Computed values

Within r2SCAN+rVV10, P-6m2 NbN(10-10) on P63/mmc Lu(0001) is found to have a work of separation of 4.02 J/m², a shortest distance across of 2.14 Å and a contact potential of 1.83 eV.
Within r2SCAN+rVV10, the tetragonal BaTiO3(100)/orthorhombic Sr3Sn2O7(100) interface is found to have a work of separation of 2.94 J/m², a shortest distance across of 1.92 Å and an interface dipole of 2.43 eV.
the tetragonal Ta2Se(001)/hexagonal Tb(10-11) interface was studied in r2SCAN+rVV10, where its work of separation equals 1.79 J/m², its shortest distance across equals 2.81 Å and its contact potential equals 0.610 eV.
Within r2SCAN+rVV10, the α-V3S(110)/cubic CdTe(110) interface (remark: this method failed a lab check: work of separation) is found to have a work of separation of 1.18 J/m².
Within r2SCAN+rVV10, Fm-3m Co2FeGa(110) on Im-3m W(110) is found to have a work of separation of 5.15 J/m², a shortest distance across of 2.51 Å and a contact potential of -0.255 eV.
the cubic PbS(100)/tetragonal MgF2(100) interface was studied in r2SCAN+rVV10, where its work of separation equals 0.255 J/m², its shortest distance across equals 3.03 Å and its interface dipole equals -0.165 eV.
Within r2SCAN+rVV10, the orthorhombic Sr2Si(100)/rhombohedral Fe2O3(10-11) interface is found to have a work of separation of 2.13 J/m², a shortest distance across of 2.29 Å and an interface dipole of -2.87 eV.
Pm-3m CsAu(110) on P-3m1 TiS2(0001) was studied in r2SCAN+rVV10, where its work of separation equals 0.468 J/m², its shortest distance across equals 3.23 Å and its interface dipole equals -2.06 eV.
Within r2SCAN+rVV10, the δ-NbN(100)/chalcopyrite AgInTe2(110) interface (remark: this method failed a lab check: work of separation) is found to have a work of separation of 1.01 J/m².
the cubic NaCl(110)/orthorhombic P(010) interface was studied in r2SCAN+rVV10, where its work of separation equals 0.252 J/m², its shortest distance across equals 3.19 Å and its interface dipole equals 0.0978 eV.
Within r2SCAN+rVV10, the cubic TiN(100)/orthorhombic SrGd2O4(100) interface (remark: this method failed a lab check: work of separation) is found to have a work of separation of 0.692 J/m².
Within r2SCAN+rVV10, the rhombohedral RbTmS2(10-11)/cubic PrN(100) interface is found to have a work of separation of 0.323 J/m², a shortest distance across of 3.04 Å and an interface dipole of -1.12 eV.
Within r2SCAN+rVV10, the fcc Al(110)/cubic OsSi(110) interface (remark: this method failed a lab check: work of separation) is found to have a work of separation of 3.31 J/m².
the L12 ScRh3(100)/cubic HoTl(100) interface, lattice match 4 was studied in r2SCAN+rVV10, where its work of separation equals 4.87 J/m², its shortest distance across equals 2.75 Å and its contact potential equals 1.52 eV.
the tetragonal TiAl(110)/cubic TiN(100) interface was studied in r2SCAN+rVV10, where its work of separation equals 2.02 J/m², its shortest distance across equals 2.09 Å and its contact potential equals 1.38 eV.
Within r2SCAN+rVV10, the cubic SrZrO3(110)/orthorhombic MgTe2O5(110) interface, lattice match 2 is found to have a work of separation of 1.49 J/m², a shortest distance across of 1.88 Å and an interface dipole of -0.602 eV.